Computed values

According to HSE, Co7Al in Fm-3m (remark: doubtful: the cells may be in different spin or electronic states, so their differences needn't come from the stated change) has a DOS near E_F (about ±0.4 eV) of 0.360 states/eV per atom, a spin polarization P close to the Fermi level of -33.74 % and a largest on-site spin moment of 1.718 Bohr magnetons. At the GGA-PBEsol level, Sc8Se (scandium selenide) in P-62m shows a DOS near E_F (about ±0.4 eV) of 1.198 states/eV per atom. At the GGA-PBEsol level, a neutral Al-on-Ag antisite (site 1 of 2) in Ag4Al3 in R3 (28-atom cell) shows a DOS near E_F (about ±0.4 eV) of 0.327 states/eV per atom. At the GGA-PBEsol level, a neutral vacancy on the Ga sublattice in YPt4GaAl2 intermetallic in R-3m (cell size N_atoms = 32) shows a DOS near E_F (about ±0.4 eV) of 0.340 states/eV per atom. At the WC level, vanadium at the Ti position (site 2 of 2) in Ca3LaTi4O12 (calcium lanthanum titanium oxide) in Pm (1-in-8 replacement) shows a DOS near E_F (about ±0.4 eV) of 0.188 states/eV per atom, a spin polarization P close to the Fermi level of 36.47 %, a total spin moment per cell of 2.517 Bohr magnetons and a largest on-site spin moment of 1.614 Bohr magnetons. According to vdW-DF-C09, Sc at the Nb position (next to 3 In, 12 Mn and 1 Nb) in Nb3Mn7FeIn intermetallic in P3m1 (1-in-9 replacement) has a DOS near E_F (about ±0.4 eV) of 1.230 states/eV per atom. According to HSE, Sn at the Ir position in YIrAsO in P4/nmm (1-in-8 replacement) has a DOS near E_F (about ±0.4 eV) of 0.186 states/eV per atom. According to GGA-PBEsol, Pt at the Si position in FeB-type titanium monosilicide (1-in-16 replacement) has a DOS near E_F (about ±0.4 eV) of 0.513 states/eV per atom. At the r2SCAN+SOC level, Ti substituting for Cu in B2 PdCu in Pm-3m (1 in 16) shows a DOS near E_F (about ±0.4 eV) of 0.451 states/eV per atom. At the HSE level, LaPdGa intermetallic in P-62m shows a DOS near E_F (about ±0.4 eV) of 0.509 states/eV per atom. At the GGA-PBEsol level, S at the P position (next to 1 P and 3 Pd) in Pd3AuP8 (palladium gold phosphide) in R-3 (doped with 3.12% sulfur) shows a DOS near E_F (about ±0.4 eV) of 0.368 states/eV per atom. At the r²SCAN level, a neutral vacancy on the Zn sublattice (14-fold site) in Cu4Zn8Sn intermetallic in C2/m (cell size N_atoms = 26) shows a DOS near E_F (about ±0.4 eV) of 0.281 states/eV per atom. At the HSE level, Ag4Cu4PO5 in P2/c (middle pair) (remark: doubtful: the cells may be in different spin or electronic states, so their differences needn't come from the stated change) shows a DOS near E_F (about ±0.4 eV) of 0.201 states/eV per atom. At the HSE level, Rh at the Pd position in LaPd2F8 (lanthanum palladium fluoride) in C2/m (1-in-6 replacement) (remark: doubtful: the cells may be in different spin or electronic states, so their differences needn't come from the stated change) shows a DOS near E_F (about ±0.4 eV) of 0.001 states/eV per atom. According to HSE12, HfZr3CN3 in P4mm has a DOS near E_F (about ±0.4 eV) of 0.234 states/eV per atom. At the GGA-PBEsol level, RhPt2B (rhodium platinum boride) in Pmmn shows a DOS near E_F (about ±0.4 eV) of 0.702 states/eV per atom. According to r2SCAN+rVV10, a neutral Ti vacancy (6-fold site) in Ti7Co6 in R-3m (52-atom cell) has a DOS near E_F (about ±0.4 eV) of 1.030 states/eV per atom. According to HSE03, a neutral vacancy on the Sr sublattice in Sr2AgCu3Sb4 (strontium silver copper antimonide) in P-4m2 (cell size N_atoms = 40) has a DOS near E_F (about ±0.4 eV) of 0.311 states/eV per atom. At the r²SCAN level, RhCo7 in Fm-3m shows a DOS near E_F (about ±0.4 eV) of 0.777 states/eV per atom, a spin polarization P close to the Fermi level of -64.98 % and a largest on-site spin moment of 2.004 Bohr magnetons. At the r²SCAN level, a neutral Zr antisite on the Hf site in HfZr2TaN4 (hafnium zirconium tantalum nitride) in P-6m2 (cell size N_atoms = 32) shows a DOS near E_F (about ±0.4 eV) of 0.316 states/eV per atom. According to r²SCAN, a neutral Mn vacancy in MnAl5 in P6322 (36-atom cell) has a DOS near E_F (about ±0.4 eV) of 0.424 states/eV per atom, a spin polarization P close to the Fermi level of 3.15 %, a total spin moment per cell of 8.582 Bohr magnetons and a largest on-site spin moment of 2.439 Bohr magnetons. According to HSE, ZrPtIn5 intermetallic in P4/mmm has a DOS near E_F (about ±0.4 eV) of 0.371 states/eV per atom. According to r²SCAN, a neutral vacancy on the Ir sublattice (site 2 of 3) in La4Ir3Cu intermetallic in Pmm2 (cell size N_atoms = 32) has a DOS near E_F (about ±0.4 eV) of 0.618 states/eV per atom. At the r2SCAN+D3(BJ)-ATM level, Ga at the In position in Zr4InN2 (zirconium indium nitride) in Cmcm (1-in-4 replacement) shows a DOS near E_F (about ±0.4 eV) of 0.367 states/eV per atom.